DFT results

Boltzmann equation in r2SCAN+rVV10 gives InGeTe (R-3m) (remark: without scattering by electrons) a ratio of the largest to the smallest principal lattice thermal conductivity at 300 K in r2SCAN with van der Waals interactions of 7.87 and a lattice thermal conductivity along the least conductive direction at 300 K (dispersion-corrected r2SCAN) of 1.70 W m⁻¹ K⁻¹.
r2SCAN0, of the electrons alone, at long wavelengths gives 2H-CuAlO2 (P63/mmc) a birefringence of 0.269 and a refractive index of 2.090.